Calculated properties

Ge₃Si (P2₁/m, monoclinic), (001) biaxial strain, ε = -1%
functional: CHGNet 0.3.0 (machine-learned potential)
lowest Γ-point phonon frequency excluding acoustic modes (imaginary reported as negative): 37.84 cm^-1

Sn₃Ge₅Se₈ (P1, triclinic)
functional: LDA
remark: doubtful: it includes the strain energy of another functional's geometry
ΔEf: -0.31 eV per atom

Zr₃Ir₂Cu (P4/mmm, tetragonal)
functional: vdW-DF-cx
average DOS within approximately ±0.2 eV of the Fermi level: 0.706 states/eV per atom

Ni₅CuGa₄ (P4/mmm, tetragonal)
functional: PET-OMat-S (machine-learned potential)
ΔEf: -0.30 eV per atom

Li14P2N6O3 (P-3), +2.4% biaxial strain in the (0001) plane, other dimensions held
functional: HSE06@PBE
computed energy gap: 4.83 eV

HfZr₂O₆ (P-3m1, trigonal)
functional: LDA
cell volume per atom: 10.5 A^3/atom

In₃Al₃P₄As₂ (P3m1, trigonal), (0001) biaxial strain, ε = +3%
functional: AM05
mh* (harmonic average over directions): 0.212 m_0

SnGeC4 (Cm)
functional: PBEsol
computed energy gap: 0.00 eV

In₄N₂AsSb (P3m1, trigonal)
functional: PBEsol
cell length a: 3.936 angstrom
c: 13.39 angstrom
ρ_calc: 6.323 g/cm^3
average nearest-neighbor distance: 2.338 angstrom

CaRuC (P4/nmm)
functional: PBEsol
computed energy gap: 0.00 eV

YbCoIn₅ (P4/mmm, tetragonal)
functional: HSE06
average DOS within approximately ±0.2 eV of the Fermi level: 0.248 states/eV per atom

CoIr6Al (P4/mmm), on the lattice of CoCu6Al
functional: PBEsol
average DOS within approximately ±0.4 eV of the Fermi level: 0.629 states/eV per atom

CuTiNS (R-3m, rhombohedral), at 8 gigapascals
functional: PBEsol
average DOS within approximately ±0.2 eV of the Fermi level: 0.133 states/eV per atom

Pd₂Si₅GeP₄ (P1, triclinic), [010] axis strained by -4.5%, remaining dimensions unchanged
functional: PBEsol0
computed direct gap Eg,dir: 2.039 eV

SnCd₄Se₄Te (R3m, rhombohedral), (0001) biaxial strain, ε = +2.4%
functional: HSE06
computed energy gap: 0.00 eV

Ba₂Y₂O₅ (C2/m, monoclinic)
functional: SCAN
remark: doubtful: it includes the strain energy of another functional's geometry
ΔEf: -3.44 eV per atom